Computed values

Q: What does r²SCAN give for Sr2Pt4Ga3Bi (P-4m2)?
A: The absorption of a small sphere in water (400 to 700 nm) is 27 μm²/μm³ and the absorption of a small sphere in water (700 to 1350 nm) is 4.5 μm²/μm³.

Q: What does r²SCAN give for tetragonal Sr2AgGa3Sn4 (P-4m2, #115)?
A: The absorption of a small sphere in water (400 to 700 nm) is 12 μm²/μm³ and the absorption of a small sphere in water (700 to 1350 nm) is 4.9 μm²/μm³.

Q: What does r²SCAN give for monoclinic Hf3CoBi (P2_1/m, #11)?
A: The absorption of a small sphere in water (400 to 700 nm) is 13 μm²/μm³ and the absorption of a small sphere in water (700 to 1350 nm) is 5.3 μm²/μm³.

Q: What does r²SCAN give for tetragonal PdCuGa4 (I4/mcm, #140)?
A: The absorption of a small sphere in water (400 to 700 nm) is 14 μm²/μm³ and the absorption of a small sphere in water (700 to 1350 nm) is 2.5 μm²/μm³.

Q: What does r²SCAN give for Ca4RhAu (P4/mmm)?
A: The absorption of a small sphere in water (400 to 700 nm) is 31 μm²/μm³ and the absorption of a small sphere in water (700 to 1350 nm) is 4.9 μm²/μm³.

Task: estimate the r²SCAN result for Ag2Au6Sn (C2/m).
Answer: absorption of a small sphere in water (400 to 700 nm) 23 μm²/μm³ and absorption of a small sphere in water (700 to 1350 nm) 2.5 μm²/μm³

Q: What does r²SCAN give for monoclinic RhPdSn6 (C2/m, #12)?
A: The absorption of a small sphere in water (400 to 700 nm) is 14 μm²/μm³ and the absorption of a small sphere in water (700 to 1350 nm) is 3.2 μm²/μm³.

Task: estimate the r²SCAN result for hexagonal LaRh3In2 (P6/mmm, #191).
Answer: absorption of a small sphere in water (400 to 700 nm) 21 μm²/μm³ and absorption of a small sphere in water (700 to 1350 nm) 5.2 μm²/μm³

Task: estimate the r²SCAN result for tetragonal NbGa2Al (I-4m2, #119).
Answer: absorption of a small sphere in water (400 to 700 nm) 5.7 μm²/μm³ and absorption of a small sphere in water (700 to 1350 nm) 1.7 μm²/μm³

Task: estimate the r²SCAN result for tetragonal Ta5NbSn2 (P-4m2, #115).
Answer: absorption of a small sphere in water (400 to 700 nm) 12 μm²/μm³ and absorption of a small sphere in water (700 to 1350 nm) 4.4 μm²/μm³

Q: What does r²SCAN give for cubic MgHfPdIn (F-43m, #216)?
A: The absorption of a small sphere in water (400 to 700 nm) is 19 μm²/μm³ and the absorption of a small sphere in water (700 to 1350 nm) is 6.9 μm²/μm³.

Task: estimate the r²SCAN+rVV10 result for monoclinic In2Zr3Te6 (C2/m, #12).
Answer: absorption of a small sphere in water (400 to 700 nm) 13 μm²/μm³ and absorption of a small sphere in water (700 to 1350 nm) 5.2 μm²/μm³

Q: What does r²SCAN give for La2Mg2In3 (Cmcm)?
A: The absorption of a small sphere in water (400 to 700 nm) is 18 μm²/μm³ and the absorption of a small sphere in water (700 to 1350 nm) is 4.2 μm²/μm³.

Q: What does r²SCAN give for orthorhombic V3SiC (Cmcm, #63)?
A: The absorption of a small sphere in water (400 to 700 nm) is 15 μm²/μm³ and the absorption of a small sphere in water (700 to 1350 nm) is 4.3 μm²/μm³.

Q: What does r²SCAN give for orthorhombic NiGe2P3 (Imm2, #44)?
A: The absorption of a small sphere in water (400 to 700 nm) is 9.6 μm²/μm³ and the absorption of a small sphere in water (700 to 1350 nm) is 7.6 μm²/μm³.

Task: estimate the r²SCAN result for tetragonal ScVRh4Ga2 (P4/mmm, #123).
Answer: absorption of a small sphere in water (400 to 700 nm) 12 μm²/μm³ and absorption of a small sphere in water (700 to 1350 nm) 5.0 μm²/μm³